BaMgPt$_2$Sn (space group I$\bar{4}$m2)
functional: r2SCAN
volume: 23.4 Å³ per atom